{"compound": "the gas-phase ion-pair formation e⁻ + Ni(CO)(PH3) → Ni(CO)⁻ + PH3⁺ + e⁻", "method": "CCSD(T)//ωB97X-D3(BJ)", "remark": "not checked against measurements; some of this molecule's thresholds have a large triples correction", "thermochemical threshold energy at 0 K [eV]": 10.67}
{"compound": "gas-phase dissociative electron attachment e⁻ + C3H8 → iPr⁻ + H", "system": "parent molecule: propane", "method": "ωB97M-V//ωB97X-D3(BJ)", "remark": "not checked against measurements", "thermochemical threshold energy at 0 K [eV]": 4.42}